Simulation summary

With RPBE on r2SCAN geometries, we obtain for Au at an interstitial site in niobium nitride (Nb4N3) (I4/mmm, tetragonal) (remark: not checked against measurements) an Au defect formation energy (reference: elemental bulk Au) of 5.08 eV.

Calculations on the Ga–Y complex (Ga_Al–Y_Al) in α-aluminum(III) oxide (charge +1, spin 1/2, about C1 symmetry, nucleus: Al with 6 O at 1.84 to 1.98 Å, 1.87 Å from the atom with the most spin) with HSE06 (remark: the isotropic part lacks core polarization) yield an a_iso(²⁷Al) of -20.3 MHz and a b(²⁷Al) = (A∥ − A_iso)/2 of 0.91 MHz.